Simulation summary

According to DFT-r2SCAN, the zinc titanium nitride ZnTi₅N₆ (space group C2/m) has a N(EF) of 0.36 per eV per atom.
According to DFT-r2SCAN, Y₄AuZn₃ intermetallic (space group P4/mmm) has a DOS at EF with SOC of 0.77 per eV per atom.
At the r2SCAN+rVV10 shifted to the HSE06 gap level, Cs₅As₂Br₂ (space group Cmce) shows a long-wavelength refractive index of 2.16, an optical permittivity ε_opt of 4.67, a n(589 nm) of 2.20, a long-wavelength birefringence of 0.263, an optical anisotropy Δn (589 nm) of 0.020 and a threshold energy for direct absorption of 1 per micrometer of 1.26 eV.
According to r2SCAN+rVV10, YPS₄ (yttrium thiophosphate) (space group P2₁/c) has a formation energy of -1.22 eV atom⁻¹.
At the DFT-r2SCAN level, Ca₂AuGa intermetallic (space group Amm2) shows a Ca 3d partial density of states at the Fermi level per eV per Ca atom of 0.67, an Au 5d partial density of states at the Fermi level per eV per Au atom of 0.093, a Ga 4s partial density of states at the Fermi level per eV per Ga atom of 0.030 and a Ga 4p partial density of states at the Fermi level per eV per Ga atom of 1.15.
According to DFT-r2SCAN, the lanthanum chromium iridium phosphide La₂CrIr₃P₄ (space group P4̄m2) has a DOS at EF with SOC of 0.35 per eV per atom and a cohesive energy per atom with spin-orbit coupling (SOC) of 5.50 eV atom⁻¹.
According to DFT-r2SCAN, the chromium vanadium selenide CrV₄Se₈ (space group F4̄3m) has an electric field gradient Vzz at Cr of 0.00 ×10²¹ V/m², an electric field gradient Vzz at V of 0.37 ×10²¹ V/m², a ηQ(V) of 0.00, an absolute value of the nuclear quadrupole coupling constant of vanadium of 0.471 MHz and a highest V NQR frequency of 0.101 MHz.
According to DFT-r2SCAN, the chromium manganese phosphide Cr₃Mn₃P₂ (space group C2) has a total magnetic moment per atom of 0.00 μ_B/atom.